With HSE06 hybrid DFT, we obtain for the (010) surface of MgBe2S3 (space group Cc) (10.9 Å film) a computed band gap of 4.37 eV.
Calculations on the (110) surface of Ta3W5 (space group #123) (4.5 Å film) with HSE06 hybrid DFT yield a computed band gap of 0.00 eV.
Calculations on a sheet of TiCr3Te8 (space group #166) (1 layer) with HSE06 hybrid DFT yield a computed band gap of 0.00 eV.
Calculations on the (100) surface of HfCo2Al5 (space group #139) (7.9 Å film) with HSE06 hybrid DFT yield a computed band gap of 0.00 eV.
With DFT (PBEsol), we obtain for Cu12Al3Ag (space group C2/m) (remark: doubtful: it relaxed to a cell whose proportions differ from the given one's by over 8%) a computed band gap of 0.00 eV.
Calculations on a sheet of VSe2 (space group Cmce) (2 layers) with HSE06+D3(BJ) (remark: doubtful) yield a computed band gap of 0.67 eV.
Calculations on the (001) surface of orthorhombic perovskite ScCrO3 (10.0 Å film) with HISS (remark: not the ground state) yield a computed band gap of 4.60 eV.
Calculations on the (110) surface of ScZrRh2 (space group #225) (4.6 Å film) with HSE06 hybrid DFT yield a computed band gap of 0.00 eV.
With r2SCAN+D4, we obtain for Te2Se (space group R3m) a computed band gap of 0.61 eV.
Calculations on ScTi2PtN (space group I4/mcm) with HSE06 hybrid DFT yield a computed band gap of 0.00 eV.
Calculations on a (11-20) film of BaRhTeO6 (about 8 Å thick (on the ordered crystal's own axes), with S for the outermost O) with HISS yield a computed band gap of 0.00 eV.
Calculations on the (010) surface of WPt5 (space group Cmmm) (11.7 Å film) with HSE12s yield a computed band gap of 0.00 eV.